Simulation summary

Cd3HgSTe3 (Ima2) / LDA / energy relative to the R3m order 0.257 meV/atom
In2PAs (P-4m2) / LAK (remark: doubtful: it includes the strain energy of another functional's geometry) / energy relative to the R3m order -0.850 meV/atom
ordered Cd0.5Hg0.5S (F-43m) / PBE (remark: doubtful: it includes the strain energy of another functional's geometry) / energy relative to the R3m order 0.010 meV/atom
Al2NP (P-4m2), Pm chemical order, 67% hetero-pairs / r2SCAN (remark: doubtful: it includes the strain energy of another functional's geometry) / energy relative to the R3m order -66.18 meV/atom